First-principles data

We ran r2SCAN+rVV10 on MgZnSe2 (I-42d) and found that its hole mass (in the ab plane) is 0.95 m_e and its hole mass (along c) is 0.91 m_e.
When Ba2Al6O11 (Pnnm) is calculated with DFT-r2SCAN, the hole mass (along a) is 11 m_e and the hole mass (along c) is 45 m_e.
When BaIn$_{2}$La$_{2}$Se$_{7}$ (Pbam) is calculated with r2SCAN+rVV10, the hole mass (along a) is 0.26 m_e, the hole mass (along c) is 1.2 m_e and the hole mass (along b) is 1.8 m_e.
When AgI4 (P1) is calculated with r2SCAN+rVV10, the hole mass (at 19° from [111]) is 0.49 m_e, the hole mass (at 31° from the normal to the bc plane) is 2.5 m_e and the hole mass (at 19° from [1−11]) is 9.0 m_e.
We ran r2SCAN+rVV10 on TiCl4·5H2O (C2/c) and found that its hole mass (at 14° from [10−1]) is 8.1 m_e, its hole mass (along b) is 10 m_e and its hole mass (at 7° from [101]) is 23 m_e.
When NiO$_{24}$P$_{6}$Ti$_{4}$ (R-3) is calculated with r2SCAN+U, the hole mass (in the ab plane) is 1.5 m_e and the hole mass (along c) is 21 m_e.
When NpGeI6 (C2/m) is calculated with r2SCAN+rVV10, the hole mass (at 6° from [101]) is 0.38 m_e, the hole mass (at 6° from [10−1]) is 2.0 m_e and the hole mass (along b) is 2.6 m_e.
We ran r2SCAN+rVV10 on AgBr$_{6}$CdNa$_{2}$ (P1) and found that its hole mass (at 8° from [11−1]) is 4.0 m_e, its hole mass (at 17° from [101]) is 7.2 m_e and its hole mass (at 21° from [1−10]) is 11 m_e.
We ran DFT-r2SCAN on DyGdH$_{2}$O$_{4}$ (Pm) and found that its hole mass (along a) is 1.2 m_e, its hole mass (along b) is 1.6 m_e and its hole mass (normal to the ab plane) is 12 m_e.
We ran DFT-r2SCAN on SrPd4O8 (R-3m) and found that its hole mass (in the ab plane) is 2.7 m_e.
When Al(C$_{4}$O$_{4}$)(OH)·3H$_{2}$O (P-1) is calculated with r2SCAN+rVV10, the hole mass (at 9° from c) is 4.8 m_e and the hole mass (at 16° from the normal to the ac plane) is 29 m_e.
We ran r2SCAN+rVV10 on C$_{13}$H$_{9}$NO$_{3}$ (P-1) and found that its hole mass (along b) is 3.8 m_e.
When BaFe$_{2}$NdO$_{5}$ (Pmma) is calculated with r2SCAN+U, the hole mass (along a) is 4.3 m_e.
We ran DFT-r2SCAN on Cu$_{2}$DyGdO$_{2}$S$_{2}$ (P4mm) and found that its hole mass (in the ab plane) is 0.89 m_e and its hole mass (along c) is 3.8 m_e.
When AgCl$_{8}$K$_{4}$Rb$_{3}$ (C2/m) is calculated with r2SCAN+rVV10, the hole mass (along c) is 7.2 m_e and the hole mass (along b) is 17 m_e.
We ran r2SCAN+rVV10 on BH$_{6}$N (Cmc2$_{1}$) and found that its hole mass (along b) is 1.6 m_e, its hole mass (along c) is 2.3 m_e and its hole mass (along a) is 5.0 m_e.